At the ωB97X-D3(BJ) level, gaseous Ru(CO)3(NMe3)⁻ (doublet, anion of: tricarbonyl(trimethylamine)ruthenium) shows a maximum net Hirshfeld spin population (α − β) on one metal-bound CO of 0.26 and a Hirshfeld spin population on the trimethylamine ligand of 0.09.
According to r2SCAN, the N(O)–N(O) pair in monoclinic hafnium oxide [P21/c] (defect charge +2, O site with CN = 3, C1 point symmetry) (remark: the ground state's spin is unsure) has a nitrogen–nitrogen bond distance in the defect centre of 1.268 angstrom and a total spin moment m_spin of 2 Bohr magnetons.
According to r2SCAN + a wind-force scattering model, the jump of one solute Pt atom into a neighboring Ir vacancy in Ir [Fm-3m] (2.72 Å jump with fractional vector 0, 0.5, 0.5) (remark: this method missed its lab check; the calculated sign isn't robust; its sign is often wrong in transition metals) has an electron-wind coefficient K = Z*_wind ρ for current along the jump (negative for a push along the electron flow) of -2 μΩ-cm.
According to HSE06, an O vacancy (charge +1; the missing O was bonded to 3 In; nearest metals In at 2.0 Å, In at 2.2 Å, In at 2.3 Å, Ga at 3.3 Å and Ga at 3.7 Å) in InGaZnO4 in a low-density amorphous state at 4.75 g/cm³ (remark: not checked against measurements; a learned potential made the glass) has an E(q) − [E(q+1) + E(q−1)]/2 (positive means charge state q is never stable) of 0.42 eV.
At the r2SCAN level, an O vacancy holding one H in amorphous In-Zn oxide (In:Zn = 2:1) (mean over sites) (remark: a learned potential made the glass; not checked against measurements; in r2SCAN it would probably ionise first at some sites) shows an E_a,min of the single hop from H on metal to hydroxyl, q = +1 of 1.16 eV and a lowest single-jump barrier, M–H → M′–H, charge +1 of 1.19 eV.
According to PBE0-D3(BJ), gaseous Zr(NMe2)3(hmds) (hmds: bis(trimethylsilyl)amido) has a shortest Zr-N bond length (center to ligand) of 2.039 angstrom, a maximum centre–ligand Zr–N bond distance of 2.090 angstrom, an intrinsic atomic orbital partial charge on the central zirconium of 1.40 e and a central-atom Zr charge from Bader charge analysis of 2.40 e.
At the r2SCAN level, a H(i) center in zinc-blende gallium arsenide [F-43m] (charge +1, C3v symmetry, local vibrational mode: the highest of 2, mainly a stretch of As-H) shows a kinetic energy distribution (KED) fraction for the H atom in the defect of 0.99 and a tilt of the defect H atom's oscillation direction away from ⟨111⟩ of 0 deg.
According to TASK on r2SCAN geometries, 3C-SiC (F-43m) with Al on 6.25% of the C sites (3.0×10²¹ cm⁻³) (periodic array of neutral dopants, at the undoped r2SCAN lattice, no spin-orbit coupling) (remark: not checked against measurements) has a calculated E_g (undoped host) of 1.990 eV.